First-principles data

[SevenNet-0 (machine-learned potential)] Ga2PSb (space group P-4m2), P-4m2 order with 17% unlike pairs: total energy with respect to the P-4m2 configuration with 33% unlike-atom pairs = -1.272 meV atom⁻¹